Calculated properties

Crystal	Symmetry	Case	Functional	Remark	Result
Hf2Nb3C5 (hafnium niobium carbide)	C2/m, #12	W(Nb) (site 2 of 2), 1-in-9 replacement	MACE-MPA-0 (machine-learned potential)	-	energy of substitution 1.26 eV
U4Ir4GaSn intermetallic	P4/m, #83	-	MS0	-	electronic density of states near the Fermi level (within about 0.4 eV) 2.056 states/eV per atom; spin polarization near EF 27.12 %; largest on-site spin moment 0.503 Bohr magnetons
Zr2PdAl3 intermetallic	R-3m, #166	Nb(Zr), 1-in-8 replacement	r2SCAN+SOC	-	energy of substitution 0.50 eV
Ti2TaMo2 intermetallic	R-3m, #166	-	DFT (r2SCAN)	-	unit-cell parameter a 4.507 Å; c-axis lattice parameter 13.99 Å; mass per unit volume 9.481 g/cm3; ⟨dNN⟩ 2.679 Å; shortest interatomic distance 2.606 Å
Ta4Ga2C (tantalum gallium carbide)	Pbam, #55	(100) slab, thickness t = 10.8 Å	DFT (r2SCAN)	-	⟨dNN⟩ 2.296 Å; film thickness measured between the outermost atomic centers 9.716 Å; shortest interatomic distance 2.108 Å
Mg2Th intermetallic	Fd-3m, #227	K(Th), 1-in-8 replacement	MACE-MPA-0 (machine-learned potential)	-	energy of substitution 0.98 eV
W2RuCuAl4	Pmm2	neutral Cu-on-W antisite (12-fold site), 32-atom cell, from the pure elements	hybrid DFT (HSE06)	doubtful: it includes the strain energy of another functional's geometry	E_form -0.13 eV
Ga7Te10 (gallium telluride)	R32, #155	Pb(Te) (site 1 of 5), 1-in-20 replacement	DFT-PBEsol	-	unit-cell parameter a 14.38 Å; c-axis lattice parameter 17.51 Å; average distance from the dopant site to its 3 nearest neighbors 2.704 Å; per-atom volume change ΔV/V0 -0.114 %
Sr2Si2S5O	I4/mmm	-	DFT-PBEsol	-	electronic density of states near the Fermi level (within about 0.4 eV) 0.352 states/eV per atom
Pd9Sn2Bi intermetallic	P4/mmm, #123	-	hybrid DFT (HSE06)	-	electronic density of states near the Fermi level (within about 0.4 eV) 0.269 states/eV per atom
CoPt2Ni3	Cm	(010) surface, 6.6 Å film	DFT (r2SCAN)	-	⟨dNN⟩ 2.461 Å; film thickness measured between the outermost atomic centers 5.244 Å; shortest interatomic distance 2.393 Å
Ga8 N1 P7	R3, #146	neutral V(P) (site 3 of 3), 32-atom supercell, elemental reference states	SG4	doubtful: it includes the strain energy of another functional's geometry	E_form 1.62 eV